Within PBEsol, delta′-niobium(III) nitride is found to have a resistivity at 300 K of 15 μΩ cm. When NbN (phase not stated) is measured, the resistivity is 78 μΩ cm.
Within r²SCAN, cubic As4CaZr3 (space group Pm-3m) is found to have a resistivity at 300 K of 35 μΩ cm.
RhIr3Al4 (space group P4/mmm) was studied in PBEsol, where its resistivity at 300 K equals 4 μΩ cm.
cubic Ag2AlSc (space group Fm-3m) was studied in PBEsol, where its resistivity at 300 K equals 18 μΩ cm.
Within r²SCAN, hexagonal Al2BrLa2 (space group P6_3/mmc) is found to have a resistivity at 300 K of 32 μΩ cm.
TiSb2 (space group I4/mcm) was studied in r²SCAN, where its resistivity at 300 K equals 49 μΩ cm.
Within PBEsol, trigonal Br2PY2 (space group P-3m1) is found to have a resistivity at 300 K of 28 μΩ cm.
cubic KPPt (space group P2_13) was studied in PBEsol, where its resistivity at 300 K equals 37 μΩ cm.